First-principles data

| Formula | Space group | System | Method | Remark | Log10 of the defect's own diffusion coefficient in cm²/s at 300 °C (along c) |
|---|---|---|---|---|---|
| TiSi2 | Cmcm | Ti vacancy | RPBE + transition-state theory with r2SCAN vibrations | the same calculation in r2SCAN missed its lab check on diffusion in compounds; a lower path may exist | -32.5 |